According to r2SCAN+rVV10 on r2SCAN geometries, one impact of a neutral 5 eV Cl atom on p(2×2)-reconstructed clean Si(100) with buckled dimers (incident along the normal, on a line that passes 1.79 Å from Si at the top and 0.84 Å from Si 1.4 Å below the top, slab at 0 K) (remark: not checked against measurements; one trajectory, not a mean) has a lasting energy change (of the relaxed slab holding the Cl and whatever left it, at rest, over the untouched slab and the free projectile) of -4.03 eV.
According to r2SCAN+rVV10 on r2SCAN geometries, one impact of a neutral 15 eV Ar atom on uncovered (1̄11) face of HfO₂ in the monoclinic phase (incident along the normal, aimed at a point 0.1 Å from the highest atom, which is O, on a line that passes 0.10 Å from O at the top and 1.82 Å from Hf 0.9 Å below the top, slab at 0 K) (remark: not checked against measurements; one trajectory, not a mean) has a net energy change of the relaxed slab plus any departed species at rest, relative to the pristine slab and the free projectile of 1.79 eV.